First-principles data

According to r²SCAN, Si7C (P-43m, #215) has a calculated band gap of 0.00 eV.
According to DD-RSH-CAM with spin-orbit coupling, rubidium tin telluride (Rb2SnTe4) (P21/m, #11) has a calculated band gap of 1.58 eV.
At the DD-r2SCANH with spin-orbit coupling level, NaBa4Ga2B8O18Br3 (P42nm) shows a calculated band gap of 6.40 eV.
At the DD-RSH-CAM with spin-orbit coupling level, SrBaPH (P21/c, #14) shows a calculated band gap of 2.23 eV.
At the r2SCANh level, Ca4GeTe5 (R-3m, #166) shows a calculated band gap of 2.30 eV.
According to HSE06, Cd2CuTlSb2Se2S4 (Pmn21, #31) has a calculated band gap of 2.61 eV.
At the HSE06 level, K2ZnGeS4 (I-42m) shows a calculated band gap of 3.77 eV.
At the HSE06+D3 level, bismuth tin selenide (Bi2Sn2Se5) (P-3m1, #164) (remark: without spin-orbit coupling) shows a calculated band gap of 0.38 eV.
According to HSE06, lead bismuth sulfide (PbBi2S4) (Pnma, #62) has a calculated band gap of 1.55 eV.
According to r²SCAN, AlZnON (Pca21, #29) has a calculated band gap of 2.74 eV.
At the HSE06 level, HgTaO3 (I4122) shows a calculated band gap of 4.39 eV.
At the HSE06 level, lithium lanthanum platinum oxide (LiLaPt2O4) (P42/mmc, #131) shows a calculated band gap of 1.11 eV.
At the r2SCAN+rVV10 level, copper indium tin sulfide (CuInSn2S4) (P21, #4) shows a calculated band gap of 1.05 eV.
At the r2SCAN+rVV10 level, NO2F (Cmcm) shows a calculated band gap of 4.85 eV.
According to r²SCAN, Ni7Fe2S8 (R-3m) has a calculated band gap of 0.00 eV.
According to HSE06, Ac2O4 (C2/m, #12) has a calculated band gap of 5.02 eV.
At the HSE06 level, ScMoB2O6 (R-3, #148) shows a calculated band gap of 3.63 eV.
At the r²SCAN level, NbTi3B3O13 (R3, #146) shows a calculated band gap of 2.93 eV.
According to an optimally tuned hybrid, lanthanum neodymium aluminum oxide (La5NdAl6O18) (P321, #150) (remark: 4f levels left out) has a calculated band gap of 6.20 eV.
At the HSE06 level, beryllium tungsten nitride (Be3WN4) (P-43m, #215) shows a calculated band gap of 4.51 eV.
At the DD-r2SCANH with spin-orbit coupling level, magnesium gallium niobium oxide (Mg2GaNbO6) (R3, #146) shows a calculated band gap of 6.29 eV.
According to r²SCAN, cesium tin antimonide (CsSnSb) (Pnma, #62) has a calculated band gap of 1.60 eV.
At the r²SCAN level, intermetallic SrPb2Sn2 (Cmcm, #63) shows a calculated band gap of 0.00 eV.
At the PBEsol level, zirconium titanium nitride (ZrTi3N3) (Cm, #8) shows a calculated band gap of 0.00 eV.
At the r2SCAN+U level, rhodium tungsten oxide (Rh2WO6) (P321, #150) shows a calculated band gap of 1.39 eV.
At the HSE06 level, rubidium telluride (Rb2Te2) (P-62m, #189) shows a calculated band gap of 1.20 eV.
According to HSE06, GeSiO4 (C2221, #20) has a calculated band gap of 6.43 eV.
According to r²SCAN, magnesium titanium oxide (MgTiO3) (R-3c, #167) has a calculated band gap of 2.83 eV. Experiment gives MgTiO3 (R-3) a band gap of 3.7 eV (298 K).
According to HSE06, yttrium cobalt oxide (YCo3O6) (Pnma, #62) has a calculated band gap of 3.12 eV.
According to r2SCAN+rVV10, tin niobium oxide (SnNb2O4) (R3m, #160) has a calculated band gap of 0.00 eV.
At the r2SCAN+rVV10 level, Mo2C8O2NCl4 (Amm2, #38) shows a calculated band gap of 0.00 eV.
At the HSE06 level, barium lead zirconium oxide (Ba2Pb2ZrO6) (R-3, #148) shows a calculated band gap of 3.09 eV.